DFT results

Formula, Symmetry, Functional, Remark, Mixing energy relative to Ag and Pd in the P63/mmc structure [meV/atom]
Ag3Pd5, Imm2, AM05, doubtful: it includes the strain energy of another functional's geometry, -42.65